First-principles data

When orthorhombic ZrHfC (space group Imma, #74) is calculated with r2SCAN meta-GGA, the mass density is 9.21 g cm⁻³, the energy above the lowest-energy combination of other phases is 12 meV/atom, the E_coh per atom is 7.33 eV atom⁻¹ and the electronic density of states at the Fermi level N(EF) is 0.31 per eV per atom.